Computed values

- NiAg₈ [I4/mmm, No. 139], applied [001]–[100] shear of +6.75%: PBEsol density of states N(E) averaged over approximately EF ± 0.2 eV 0.340 states/eV per atom, E(ε) − E(0) 14.24 meV/atom, shear stress 4.083 GPa
- CaLaAu₂Pb₂ [P-3m1, No. 164]: MACE-MPA-0 (machine-learned potential) GH 23.61 GPa, VRH-averaged elastic modulus E 61.30 GPa, C11 103.7 GPa, C12 52.53 GPa, C13 30.15 GPa, C33 55.69 GPa
- MgCdAgInS₄ [Cm, No. 8]: WC calculated band-gap energy 0.34 eV
- C₃₄H₄₄ [P-1, No. 2], pressurized to 3 GPa: r²SCAN+D3(BJ) calculated lowest direct band-gap energy E_dir 1.367 eV
- CoSe₂ [C2/m, No. 12], pressurized to 9 GPa: r²SCAN first-shell Se bond distance (max.) 2.506 Å, relative change in volume ΔV/V0 -7.281 %
- SbTeSe₄ [C2/c, No. 15], (001)-plane biaxial strain: +1.5%: HSE06+D3(BJ) calculated band-gap energy 0.00 eV
- Ag₂NiAu [P4/mmm, No. 123], pressurized to 1.5 GPa: LDA cell volume per atom 14.5 Å³/atom
- CoPtNi₃Al₃ [Amm2, No. 38], (010)-plane biaxial strain: +0.5%: r²SCAN calculated band-gap energy 0.00 eV